With r²SCAN on r²SCAN+rVV10 geometries, we obtain for an N atom (in C2H6NSn; bonded to 2 C and Sn) of the adsorbed product of the step O-H* + (O)2Sn(NMe2)2* → (O)3Sn(NMe2)* + HNMe2 (earlier: Sn(NMe2)4 binds at O-H and loses NMe2 as HNMe2, then the grafted group loses NMe2 as HNMe2 to another O-H) on a-SiO2 functionalized with OH at 4.1 groups/nm² (at a coverage of 0.69/nm²) (remark: one small patch, and a learned potential made the glass; the surface is metastable, as it has a lower form; the product may have lower forms) a N Bader charge (ground state) of -1.25 e, a N Bader charge (core-hole state, incl. hole charge) of -1.17 e and a number of electrons gained by the adsorbate on core-hole formation from Bader analysis, which overestimates the charge transfer of 0.28.
Calculations on SiIN(C(CH3)(NCH(CH3)2))(CH(CH3)2) on Si-terminated CoSi2(111) with rev-vdW-DF2 yield a minimum adsorbate–surface N–Si distance of 1.95 Å, a minimum adsorbate–surface Si–Co distance of 2.19 Å, a shortest Si_ads–Si_surf distance of 2.31 Å, a maximum C–C bond distance in the adsorbate of 1.53 Å, a longest carbon-nitrogen bond length in the adsorbate of 1.50 Å and an adsorbate N–Si bond length of 1.82 Å.
Calculations on the 14 O atoms (those within 4 Å of the defect) at an O vacancy holding one H (charge +1; as H on metal; the missing O was bonded to 2 In, 1 Ga and 1 Zn; nearest metals In at 2.1 Å, In at 2.2 Å, Ga at 2.2 Å, Zn at 2.6 Å and Zn at 3.6 Å) in amorphous In-Ga-Zn oxide (In:Ga:Zn = 1:3:2) with r²SCAN (remark: not checked against measurements; a learned potential made the glass; without the cell's charged background, about 0.2 eV higher per unit of positive charge) yield a mean O 1s ΔBE (initial state, same atoms, defective minus defect-free) of 0.21 eV.
With PBE0-D3(BJ), we obtain for the gas-phase reaction SiH3Cl + NH3 → SiH3(NH2) + HCl (remark: not checked against measurements; the barrier from the reactants' complex may be much higher) a one-step barrier height in enthalpy at 298 K with respect to the free reactants of 47.3 kJ mol⁻¹ and a ΔS^‡ of the elementary step at 298 K and 1 bar, vs. separated reactants of -144 J/(mol K).
Calculations on Ga on Ti's site in rutile TiO2 (space group P42/mnm) (charge 0, spin 1/2, about C1 symmetry, nucleus: O with 3 Ti at 1.93 to 2.02 Å, 2.75 Å from the atom with the most spin, mean of 2 alike) with HSE yield a local p-channel spin population (PAW-sphere projection) of 0.024 electrons.
Calculations on CF3C(O)CC(CF3)O/Rh(111) with optB88-vdW//rev-vdW-DF2 (remark: the same calculation in rev-vdW-DF2 missed its lab check) yield an energy of formation from H2O(g), CH4(g), HF(g) and H2(g) of 8.67 eV.
Calculations on a Ga atom (bonded to 4 O; 2.85 Å from the defect) at an O vacancy holding two H (charge +2; as one H on metal and a hydroxyl; the missing O was bonded to 1 In, 2 Ga and 1 Zn; nearest metals Zn at 1.8 Å, In at 2.0 Å, Ga at 2.4 Å, Ga at 2.8 Å and Ga at 3.2 Å) in a-In–Ga–Zn–O with cation ratio In:Ga:Zn = 1:2:1 with r²SCAN (remark: such values missed their lab check; a learned potential made the glass; includes a lasting rearrangement of the glass) yield a ⁷¹Ga quadrupolar coupling constant C_Q of 17.1 MHz and a η (EFG) of 0.37.
Calculations on the aqueous cleavage of the Si-O bond of Si(CH3)-O at a corner of the cage Si4O6, whose other corners bear H (a cluster model of a low-k organosilicate) by water (helped by H3PO4) (3 additional explicit water molecules, 1 M etchant, direct pathway without adduct formation) with LC-ωPBE-D3(BJ)/SMD//B3LYP-D4 (remark: this method missed its lab check; the change with temperature is unreliable) yield a log10 k (Eyring, per bond, k in s⁻¹, 80 °C, 1 M etchant) of 0.5 and a log10 k (Eyring, per bond, k in s⁻¹, 160 °C, 1 M etchant) of 0.8.
Calculations on the aqueous equilibrium [GaF2(H2O)4]⁺ + F⁻ ⇌ [GaF3(H2O)3] + H2O with ωB97M-V/SMD//B3LYP-D4 with no outer waters (remark: this method missed its lab check; the method's mean absolute error on like measurements is 8.1 log units) yield a binding constant expressed as log10 K at 25 °C of 17.5 and a standard reaction Gibbs energy at 25 °C of -99.7 kJ mol⁻¹.
Calculations on SiHCl2 adsorbed on Si-terminated tetragonal MoSi2(112) precovered with 19.4 Mo per nm² (1.24 nm² cell) with rev-vdW-DF2 (remark: a pose with a barely broken bond is lower; an adsorbed state may be short-lived) yield a sum of net atomic Bader charges over the adsorbate of -0.79 e, an adsorbate-induced work function change of 0.13 eV and an upper end of the adsorbate's harmonic vibrational spectrum of 1440 cm-1.
With r²SCAN, we obtain for La7Ir3 (space group P63mc) (r2SCAN structure) a resistivity–mean free path product for transport along a, constant-λ approximation of 34.0 ×10⁻¹⁶ Ω m², a resistivity–mean free path product for transport along c, constant-λ approximation of 20.8 ×10⁻¹⁶ Ω m² and a product of bulk resistivity and electron mean free path ρ0λ (constant λ, conductivity averaged over directions) of 28.1 ×10⁻¹⁶ Ω m².
With PBEsol ΔSCF on HSE06 geometries, we obtain for a Hf atom (bonded to 5 O at 2.02 to 2.17 Å and 1 H at 2.24 Å; bonded to the added H; 0.3 Å into the amorphous HfO2 from the interface) at an O vacancy with added 2 H (charge +2; 0.1 Å into the amorphous InGaZn4O7 from the interface) in a stack of a-HfO2-coated a-InGaZn4O7 (remark: atoms' shifts narrowly missed their lab check; one small model of the interface; includes a wider rearrangement of the stack; the frozen core made Hf's shifts 21% too large in test molecules) a Hf 4f XPS peak shift toward higher binding energy from the average position inside the amorphous HfO2 before the defect is introduced of 0.31 eV, an initial-state Hf 4f CLS vs. the mean line of the defect-free a-HfO2 interior of 0.42 eV and a core-hole screening part of the hafnium 4f XPS peak shift from the mean position inside the defect-free amorphous HfO2 layer of -0.11 eV.
Calculations on an Rh atom occupying an W site in amorphous W36Si14N50 (site-averaged) with PBEsol on r²SCAN geometries (remark: not checked against measurements; a learned potential made the glass; some hops don't start from their lowest state; other atoms move most in some hops; some hops differ from the host atom's; only 2 sites gave a value; sites were chosen for an easy hop of the host's atom) yield a ΔEa vs W self-diffusion, vacancy hop (barrier difference − binding) of -0.47 eV.
With RPBE ΔSCF on r²SCAN+rVV10 geometries, we obtain for a Cl atom (bonded to Al) of intact adsorbed AlCl3 on adsorbate-free Cu(111) (at a coverage of 1.14/nm²) (remark: its lab check passed, but had no case like this) a Cl 2p3/2 core-level binding energy (CLBE, Fermi-level reference, aligned to one measured peak) of 198.47 eV.
With rev-vdW-DF2, we obtain for the elementary step H2O* → OH* + H* on CH2CHCH2-covered Mo(110) with 2.7 preadsorbed CH2CHCH2 per nm² (slab area 1.12 × 10⁻¹⁴ cm² per cell) (remark: this method missed its lab check on clean surfaces' barriers; any barrier to entering the layer is left out) a TS energy vs. gas-phase reactant of -0.21 eV.
With B2GP-PLYP-D3(BJ)//ωB97X-D3(BJ), we obtain for the gas-phase dissociation IrMe(CO)3 → Ir(CO)3 + CH3 (remark: not checked against measurements) an energy required to break the bond at T = 0 K of 2.83 eV.
With r²SCAN+rVV10, we obtain for Ge-doped wurtzite Al0.67Sc0.33N with Ge on 6.25% of cation sites and charge-compensating vacancies on 2.08% of cation sites (fully relaxed Al28Sc16Ge3N48 supercell, one special quasi-random structure) a static dielectric constant perpendicular to c at fixed strain of 9.70 and a static relative permittivity εr along c at constant strain of 13.43.
Calculations on the gas-phase reaction Ga(NiPr2)3 → Ga(NHiPr)(NiPr2)2 + propene with ωB97M(2)//PBE0-D3(BJ) (remark: not checked against measurements) yield a HTS − H_reactants at 298 K, single step of 270.1 kJ mol⁻¹.
With r²SCAN with semicore states, we obtain for an O atom (bonded to 1 In, 1 Ga and 2 Zn at 1.90 to 2.19 Å) in a-In–Ga–Zn–O with cation ratio In:Ga:Zn = 4:2:3 (defect-free, melt-quenched sample 1) (remark: such values missed their lab check; a learned potential made the glass) a ¹⁷O C_Q of 2.71 MHz.
Calculations on a Ga atom (with a share of the trapped electrons; neighbours O at 1.85, 1.85 and 1.87 Å; nearest metal Zn at 2.55 Å; 1.63 Å from the defect) at an O vacancy (charge 0; the missing O was bonded to 1 Ga and 2 Zn; nearest metals Zn at 1.4 Å, Zn at 1.6 Å, Ga at 1.6 Å, Zn at 3.5 Å and Ga at 3.6 Å) in amorphous InGaZnO4 of low density (5.24 g/cm³) with LAK ΔSCF on r²SCAN geometries (remark: not checked against measurements; a learned potential made the glass) yield a ΔEB(Ga 2p) with respect to the pristine-film Ga average of -0.62 eV.
Calculations on the reactant complex of the gas-phase ligand exchange WH2Cp2 + AlCl3 → WH2CpCl + AlCpCl2 (calculated as a singlet) with r²SCAN-D4//ωB97X-D3(BJ) (remark: not checked against measurements) yield a H(298 K) − ΣH(free reactants, 298 K) of -139.4 kJ mol⁻¹.
With r²SCAN with semicore states, we obtain for a Zn atom (bonded to 4 O at 1.83 to 2.30 Å) in a-In–Ga–Zn–O with cation ratio In:Ga:Zn = 1:1:2 (defect-free, melt-quenched sample 6) (remark: such values missed their lab check; a learned potential made the glass) a nuclear quadrupole coupling constant C_Q of ⁶⁷Zn of 43.0 MHz.
With GGA-PBEsol, we obtain for lithium- and zirconium-codoped wurtzite GaN, with 12.5% and 25% of cation sites occupied, respectively (0 GPa, Ga30Zr12Li6N48 quasirandom supercell, single configuration, one polar domain) (remark: not checked against measurements) an elastic tensor component C11 of 238 GPa, an elastic tensor component C12 of 116 GPa, an elastic tensor component C13 of 101 GPa, an elastic tensor component C33 of 159 GPa and an elastic tensor component C44 of 69 GPa.
With HSE06-D3(BJ)//r²SCAN+rVV10, we obtain for (ethylcyclopentadienyl)(pyrrolyl)ruthenium adsorbed on hydroxylated monoclinic ZrO2(-111), with 4.5 bridging OH per nm² (1.33 nm² cell) (remark: not checked against measurements) an energy of molecular adsorption, with negative values meaning bound of -1.86 eV.